DFT results

With DFT (PBE), we obtain for the (001) surface of YNbO4 (space group P2/c) (8.0 Å film) an ionisation energy of 7.19 eV.